rev-vdW-DF2 gives trigonal Se2V (P-3m1) (remark: not the ground state) a density of electronic states g(E) within roughly 0.2 eV on either side of the Fermi level of 0.643 states/eV per atom, a Fermi-surface average of vF of 3.215 10⁵ m/s, a degree of spin polarisation around EF of -2.04 % and a max. atomic spin moment ms of 0.529 μB.